Calculated properties

non-crystalline In-Zn oxide of metal composition In:Zn = 5:1, In atom (bonded to 6 O; 3.60 Å from the defect) at an O vacancy (charge +2; the missing O was bonded to 3 In; nearest metals In at 2.0 Å, In at 2.3 Å, In at 2.7 Å, In at 3.2 Å and In at 3.3 Å) by LAK on r2SCAN geometries (remark: such values missed their lab check, which had only other elements; a learned potential made the glass) → ¹¹⁵In quadrupole coupling C_Q (eQV_zz/h) 202 MHz
amorphous InGaZnO4, In atom (bonded to 5 O; 3.47 Å from the defect) at interstitial H (charge -1; as H on metal; nearest metals Zn at 1.6 Å, Zn at 1.7 Å, Zn at 3.0 Å, Ga at 3.1 Å and Zn at 3.2 Å) by HSE06 on r2SCAN geometries (remark: such values missed their lab check, which had only other elements; a learned potential made the glass; usually not the lowest form at this charge) → ¹¹⁵In quadrupole coupling C_Q (eQV_zz/h) 283 MHz
non-crystalline In-Ga oxide of metal composition In:Ga = 1:2, In atom (bonded to 6 O; 2.83 Å from the defect) at interstitial H (charge -1; as a hydroxyl; nearest metals Ga at 2.5 Å, In at 2.6 Å, Ga at 2.6 Å, In at 2.8 Å and Ga at 2.9 Å) by HSE06 on r2SCAN geometries (remark: such values missed their lab check, which had only other elements; a learned potential made the glass; metals trap two of the electrons, and in HSE06 such forms are almost never as stable as charge +1; includes a lasting rearrangement of the glass) → ¹¹⁵In quadrupole coupling C_Q (eQV_zz/h) 138 MHz
non-crystalline In-Zn oxide of metal composition In:Zn = 1:3, In atom (bonded to 6 O; 2.60 Å from the defect) at interstitial H (charge -1; as a hydroxyl; nearest metals Zn at 2.2 Å, Zn at 2.4 Å, Zn at 2.4 Å, In at 2.6 Å and Zn at 2.7 Å) by HSE06 on r2SCAN geometries (remark: such values missed their lab check, which had only other elements; a learned potential made the glass; it may ionize in a larger cell; metals trap two of the electrons, and in HSE06 such forms are almost never as stable as charge +1; includes a lasting rearrangement of the glass; the sign means little, as η is near 1) → ¹¹⁵In quadrupole coupling C_Q (eQV_zz/h) 223 MHz
amorphous 5:1:6 indium-gallium-zinc oxide, In atom (bonded to 5 O at 2.05 to 2.44 Å), no defects, quench #2 by r2SCAN with semicore states (remark: such values missed their lab check, which had only other elements; a learned potential made the glass) → ¹¹⁵In quadrupole coupling C_Q (eQV_zz/h) 287 MHz
amorphous In-Ga-Zn oxide (In:Ga:Zn = 10:1:1), In atom (bonded to 6 O; 3.59 Å from the defect) at interstitial H (charge -1; as H on metal; nearest metals In at 1.9 Å, In at 2.2 Å, In at 2.5 Å, In at 3.4 Å and In at 3.6 Å) by LAK on r2SCAN geometries (remark: such values missed their lab check, which had only other elements; a learned potential made the glass; usually not the lowest form at this charge; includes a lasting rearrangement of the glass; the sign means little, as η is near 1) → ¹¹⁵In quadrupole coupling C_Q (eQV_zz/h) -56 MHz
In₂O₃ in the amorphous state, In atom (bonded to 5 O and 1 H; to 5 O without the defect; 2.02 Å from the defect) at interstitial H (charge -1; as H on metal; nearest metals In at 1.9 Å, In at 2.0 Å, In at 2.8 Å, In at 2.8 Å and In at 3.1 Å) by LAK on r2SCAN geometries (remark: such values missed their lab check, which had only other elements; a learned potential made the glass; usually not the lowest form at this charge; includes a lasting rearrangement of the glass) → ¹¹⁵In quadrupole coupling C_Q (eQV_zz/h) -110 MHz
amorphous In-Ga-Zn oxide (In:Ga:Zn = 4:1:1), In atom (bonded to 5 O at 2.04 to 2.30 Å), defect-free, quenched sample 2 by r2SCAN with semicore states (remark: such values missed their lab check, which had only other elements; a learned potential made the glass) → ¹¹⁵In quadrupole coupling C_Q (eQV_zz/h) 374 MHz